First-principles data

Ga2B2P3Sb (R3m), (0001) plane strained biaxially by +4.5%
functional: TPSSh
calculated VBM–CBM gap: 0.74 eV